Computed values

Q: What does optB88-vdW give for BaSrZr2O6 [P4/mmm] (at 4.5 GPa)?
A: The electron effective mass m* is 0.50 mₑ.

Task: estimate the r²SCAN+D3(BJ) result for Ti3C2Ge [P63/mmc] (at 3 GPa).
Answer: near-Fermi-level density of states (DOS, window half-width ≈ 0.4 eV) 0.294 states/eV per atom

Task: estimate the GGA-PBE result for MgGeN2 [P3m1].
Answer: elastic stiffness constant C44 55.38 GPa, Voigt-Reuss-Hill Poisson ratio ν_VRH 0.268, vL (polycrystal) 7.241 km s⁻¹, speed of sound (shear waves, polycrystal) 4.076 km s⁻¹ and Debye temperature from elastic constants 584.7 K

Q: What does r²SCAN give for WNiSrBaO6 [F-43m, cubic] (+1.6% [001] uniaxial strain, lateral dimensions fixed)?
A: The magnetic moment is 0.2 μ_B/atom.

Task: estimate the DFT-LDA result for PbSiBiSb [R3m, rhombohedral].
Answer: near-Fermi-level density of states (DOS, window half-width ≈ 0.2 eV) 0.335 states/eV per atom, average band velocity magnitude at EF 9.775 10⁵ m/s, VRH shear modulus G 14.91 GPa, Hill-averaged Young's modulus 40.28 GPa, elastic stiffness constant C11 74.51 GPa and elastic stiffness constant C12 26.97 GPa

Q: What does HSE give for SnSiO4 [Cmmm] (at 8 GPa)?
A: The calculated bandgap is 4.1 eV.

Q: What does LAK give for c-hafnium oxide (remark: doubtful: it includes the strain energy of another functional's geometry)?
A: The energy difference ΔE with respect to the Pca21 phase is 73.33 meV/atom.

Task: estimate the optB88-vdW result for LiInH2F2 [R3m, rhombohedral].
Answer: electron effective mass m* 0.56 mₑ

Task: estimate the GGA-PBE result for NbBi2Y4SbO14 [C2/m, monoclinic].
Answer: calculated bandgap 2.1 eV

Q: What does HSE06@PBE give for SnPbSiO6 [P2]?
A: The calculated direct band gap is 3.370 eV.

Task: estimate the PET-OMAD-S (machine-learned potential) result for Tl2Cs2BrCl5 [I4mm, tetragonal] (under uniaxial strain of -1.2% in the [100] direction).
Answer: ΔE vs. the undeformed cell 0.199 meV/atom and applied uniaxial stress (σ > 0 for tension) -0.160 GPa

Task: estimate the SevenNet-l3i5 (machine-learned potential) result for Au8S [F-43m, cubic] (under 4 GPa).
Answer: atomic volume 20 Å³ per atom